Calculated properties

| crystal | system | method | remark | net Ru growth per cycle at 400 °C [atoms/nm²] |
|---|---|---|---|---|
| thermal atomic layer deposition of ruthenium on Ru(10-15) from (2,4-dimethylpentadienyl)(ethylcyclopentadienyl)ruthenium and then HCOOH | doses: 10 Pa for 2 s then 100 Pa for 10 s, with 5 s purges, dmpd: 2,4-dimethylpentadienyl | a mean-field microkinetic model on RPBE//rev-vdW-DF2 (worse than guessing on published processes) | this model missed its lab check; every site acts as a step edge in the model; the precursor already loosens a ligand as it lands; the model has no sink for the precursor's carbon, so any that stays limits growth; self-limited growth | 1.5 |